H interstitial in low-density amorphous InGaZnO₄ (5.24 g/cm³), mean value over samples
functional: r2SCAN + transition-state theory
remark: a learned potential made the glass; the activation energy is too high, to judge by measurements
log10 of the defect's diffusivity in cm²/s (charge +1, at 100 °C): -18.4
log10 of the defect's diffusivity in cm²/s (charge +1, at 200 °C): -14.9
log10 of the defect's diffusivity in cm²/s (charge +1, at 300 °C): -12.7
log10 of the defect's diffusivity in cm²/s (charge +1, at 400 °C): -11.1